ZnInF6 (space group R-3) | PBEsol | elastic constant C33 60.75 GPa | elastic constant C44 33.31 GPa | Poisson's ratio (Hill average) 0.083 | longitudinal speed of sound in a polycrystal 3.132 km/s | transverse speed of sound in a polycrystal 2.112 km/s | elastic Debye temperature 286.0 K
Pd₈Te (space group I4/mmm) | PBEsol | elastic constant C33 219.5 GPa | elastic constant C44 65.43 GPa | Poisson's ratio (Hill average) 0.398 | longitudinal speed of sound in a polycrystal 4.511 km/s | transverse speed of sound in a polycrystal 1.856 km/s | elastic Debye temperature 252.5 K